| formula | functional | remark | binding energy of the free neutral atom to the sheet (positive if bound) [eV] |
|---|---|---|---|
| interstitial Fe inside the layer in free-standing monolayer 2H-MoS2 | r²SCAN+rVV10 | the same atoms are lower as another defect; not checked against measurements | -0.30 |